Calculated properties

* Br in place of one Co atom 3.8 Å below the Si-terminated CoSi2(111) surface: rev-vdW-DF2 height of Br above the clean surface's top atoms -3.48 Å, displacement of Br from the lattice site 0.29 Å, distance from Br to the nearest Si 2.64 Å, Bader charge of Br -0.69 e, largest displacement of a host atom 0.87 Å
* Br in place of one Pd atom 4.5 Å below the Pd(111) surface: rev-vdW-DF2 height of Br above the clean surface's top atoms -4.42 Å, displacement of Br from the lattice site 0.09 Å, distance from Br to the nearest Pd 2.76 Å, Bader charge of Br -0.06 e, largest displacement of a host atom 0.09 Å
* one bromine atom incorporated on the nickel sublattice of NiAl at 0.2 Å below the Al/Ni-terminated (110) face, Br relaxes off the site: rev-vdW-DF2 height of Br above the clean surface's top atoms 1.63 Å, displacement of Br from the lattice site 2.25 Å, distance from Br to the nearest Ni 2.50 Å, distance from Br to the nearest Al 2.69 Å, Bader charge of Br -0.68 e, largest displacement of a host atom 0.11 Å
* Br in place of one Si atom in the top plane of the Si-terminated TaSi2(10-12) surface, Br relaxes off the site: rev-vdW-DF2 height of Br above the clean surface's top atoms 1.03 Å, displacement of Br from the lattice site 1.72 Å, distance from Br to the nearest Ta 2.65 Å, Bader charge of Br -0.55 e, largest displacement of a host atom 0.12 Å
* substitutional Br at a site 4.5 Å below the Ti(0001) surface: rev-vdW-DF2 (remark: magnetic, but relaxed without spin) height of Br above the clean surface's top atoms -4.44 Å, displacement of Br from the lattice site 0.09 Å, distance from Br to the nearest Ti 2.90 Å, Bader charge of Br -1.05 e, largest displacement of a host atom 0.11 Å
* substitutional Br at a site 3.1 Å below the W(100) surface: rev-vdW-DF2 height of Br above the clean surface's top atoms -3.30 Å, displacement of Br from the lattice site 0.23 Å, distance from Br to the nearest W 2.61 Å, Bader charge of Br -0.56 e, largest displacement of a host atom 0.08 Å
* Si-terminated tetragonal MoSi2(112) surface with one Si atom at 4.4 Å depth replaced by Br: rev-vdW-DF2 height of Br above the clean surface's top atoms -4.29 Å, displacement of Br from the lattice site 0.06 Å, distance from Br to the nearest Mo 2.55 Å, distance from Br to the nearest Si 2.75 Å, Bader charge of Br -0.50 e, largest displacement of a host atom 0.31 Å
* Br in place of one Co atom in the top plane of the ferromagnetic Co(0001) surface, Br relaxes off the site: rev-vdW-DF2 height of Br above the clean surface's top atoms 1.54 Å, displacement of Br from the lattice site 1.68 Å, distance from Br to the nearest Co 2.41 Å, Bader charge of Br -0.42 e, change in the slab's magnetic moment -1.1 μB, largest displacement of a host atom 0.08 Å